First-principles data

MACE-MPA-0 (machine-learned potential) gives Cu2Sc2Ba3O5S2 (I4/mmm, no. 139) (biaxially strained by +1% in the (110) plane, cell otherwise fixed) an energy relative to the unstrained cell of 1.927 meV/atom and a mean in-plane stress, positive in tension of 1.784 GPa.
GGA-PBEsol predicts that Ag2SrSeTe (P3m1, no. 156) (biaxially strained by +3% in the (10-10) plane) has an energy relative to the unstrained cell of 10.81 meV/atom and a mean in-plane stress, positive in tension of 2.160 GPa.
MACE-MPA-0 (machine-learned potential) predicts that Hf6CoSe2 (P-62m) (+2.4% uniaxial strain along [1-100], other dimensions held) has an energy relative to the unstrained cell of 6.078 meV/atom and a uniaxial stress, positive in tension of 4.225 GPa.
r2SCAN meta-GGA predicts that Ta2ScLuO8 (P2, no. 3) (biaxially strained by +0.75% in the (100) plane) has an energy relative to the unstrained cell of 0.652 meV/atom and a mean in-plane stress, positive in tension of 1.468 GPa.
EAM (force field) predicts that C14 Co2Ta (biaxially strained by +1% in the (0001) plane, cell otherwise fixed) has an energy relative to the unstrained cell of 3.429 meV/atom and a mean in-plane stress, positive in tension of 4.114 GPa.
WC predicts that Al3InP4 (Amm2, no. 38) (biaxially strained by +2% in the (100) plane) has an energy relative to the unstrained cell of 8.581 meV/atom and a mean in-plane stress, positive in tension of 3.076 GPa.
GFN1-xTB (tight binding) predicts that Ti6O (P-31m, no. 162) (uniaxially strained by -1% along [0001]) has an energy relative to the unstrained cell of 0.550 meV/atom and a uniaxial stress, positive in tension of -1.822 GPa.
GGA-PBEsol gives SnHgAg2STe3 (Cm, no. 8) (biaxially strained by +1.6% in the (010) plane, cell otherwise fixed) an energy relative to the unstrained cell of 4.612 meV/atom and a mean in-plane stress, positive in tension of 1.499 GPa.
GGA-PBEsol gives Hg4CdZnS2Se4 (Cm, no. 8) (biaxially strained by +4.5% in the (100) plane, cell otherwise fixed) an energy relative to the unstrained cell of 36.67 meV/atom and a mean in-plane stress, positive in tension of 4.569 GPa.
r2SCAN meta-GGA gives anti-K2NiF4-type K4OBr2 (uniaxially strained by +2% along [110]) an energy relative to the unstrained cell of 0.785 meV/atom and a uniaxial stress, positive in tension of 0.442 GPa.
GGA-PBEsol gives GaAlZn8 (C2/m, no. 12) (biaxially strained by -1% in the (001) plane) (remark: doubtful) an energy relative to the unstrained cell of 1.488 meV/atom.
PET-MAD-S 1.6 (machine-learned potential) predicts that RbCl2 (I4/mmm, no. 139) (biaxially strained by +3% in the (110) plane, cell otherwise fixed) has an energy relative to the unstrained cell of 5.601 meV/atom and a mean in-plane stress, positive in tension of 0.782 GPa.